Computed values

Within r²SCAN, Sc3ZrC2Te2 in P3m1 is found to have a states at Fermi level with spin-orbit coupling of 0.47 per eV per atom.